Simulation summary

[HSE06+SOC] Na4SiO4 [P-1], holes (remark: The holes are so heavy that they may hop rather than move in bands, which the calculation assumes): Seebeck coefficient S at T = 600 K and doping concentration 1e+18 cm⁻³ = 882 μV/K, Seebeck coefficient S at T = 600 K and doping concentration 1e+19 cm⁻³ = 684 μV/K, Seebeck coefficient S at T = 600 K and doping concentration 1e+20 cm⁻³ = 486 μV/K, Seebeck coefficient S at T = 600 K and doping concentration 1e+21 cm⁻³ = 290 μV/K
[r²SCAN+SOC] FInMoO4 [C2/m], CB electrons: Seebeck coefficient S at T = 600 K and doping concentration 1e+18 cm⁻³ = -752 μV/K, Seebeck coefficient S at T = 600 K and doping concentration 1e+19 cm⁻³ = -554 μV/K, Seebeck coefficient S at T = 600 K and doping concentration 1e+20 cm⁻³ = -355 μV/K, Seebeck coefficient S at T = 600 K and doping concentration 1e+21 cm⁻³ = -158 μV/K
[r²SCAN+SOC] Al2O12Si4 [P-1], free holes (remark: The holes are so heavy that they may hop rather than move in bands, which the calculation assumes): Seebeck coefficient S at T = 600 K and doping concentration 1e+18 cm⁻³ = 784 μV/K, Seebeck coefficient S at T = 600 K and doping concentration 1e+19 cm⁻³ = 585 μV/K, Seebeck coefficient S at T = 600 K and doping concentration 1e+20 cm⁻³ = 386 μV/K, Seebeck coefficient S at T = 600 K and doping concentration 1e+21 cm⁻³ = 179 μV/K
[r²SCAN+SOC] BrZr [R-3m], CB electrons (remark: The undoped crystal's own electrons and holes change the coefficient by 10 μV/K or more up to 10²¹ per cm³ at 300 K, up to 10²¹ at 600 K and up to 10²¹ at 900 K, and the second set's often at heavier doping and lower temperature too. Those values, of which some even have their sign reversed, hang on the gap, and on giving electrons and holes the same relaxation time. r2SCAN usually makes a gap too narrow. HSE06 gives these bands a gap of 0.14 eV): Seebeck coefficient S at T = 600 K and doping concentration 1e+18 cm⁻³ = -11 μV/K, Seebeck coefficient S at T = 600 K and doping concentration 1e+19 cm⁻³ = -14 μV/K, Seebeck coefficient S at T = 600 K and doping concentration 1e+20 cm⁻³ = -40 μV/K, Seebeck coefficient S at T = 600 K and doping concentration 1e+21 cm⁻³ = -150 μV/K